HSE06 run on an O vacancy with added 2 F near the interface of orthorhombic Hf0.5Zr0.5O2(100) on amorphous Al2O3, 0.0 Å into the amorphous Al2O3 from interface 1 (remark: one site in one model; a lower structure may be missing; includes a wider rearrangement of the stack; not checked against measurements) finished: binding energy (positive if bound) relative to 2 separate atoms of interstitial F 6.0 Å into the orthorhombic Hf0.5Zr0.5O2 (Fermi level at the VBM of orthorhombic Hf0.5Zr0.5O2) = 7.34 eV